Computed values

When Cu3Lu3Sb4 in I-43d, No. 220 is calculated with HSE06, the calculated lowest direct bandgap is 0.80 eV and the calculated energy gap including spin-orbit interaction is 0.59 eV.
When B20 cobalt monosilicide in P2_13, No. 198 is calculated with GGA-PBEsol, the E_form is -0.73 eV per atom. As measured, it has a formation enthalpy of -100 kJ/mol (298 K).
When the (30-1) surface of Pd5Pb3 in C2/c is calculated with r²SCAN, the E_surf is 0.82 J/m2.
We ran r²SCAN+U on a (10-1)-oriented surface of NiV2O6 (nickel metavanadate) in C2/m, No. 12 and found that its E_surf is 0.62 J/m2.
We ran r²SCAN on a (0001)-oriented surface of ilmenite zinc metastannate and found that its ionization potential is 7.06 eV.
We ran HSE06, as a correction to r²SCAN on a (11-2)-oriented surface of MgHo2GeO6 in P2_1/c, No. 14 (against: GaAs) (remark: 4f levels left out) and found that its IP (HSE06) is 8.11 eV and its E_vac − EC (HSE06) is 1.40 eV.
When a H interstitial defect (H_i) in AlSb (aluminum antimonide) in P6_3mc, No. 186 is calculated with r²SCAN, against HSE06's band edges, the donor CTL below the CB minimum is 1.13 eV, the depth ΔE of the deepest defect level from the closer of Ec and Ev is 0.59 eV, the EA − EV is 0.59 eV and the formation energy of interstitial H⁺ with the Fermi level at the valence band maximum is 1.39 eV.
When Rh5AsP2 in I4/mmm, No. 139 is calculated with r²SCAN, the E_form is -0.72 eV per atom.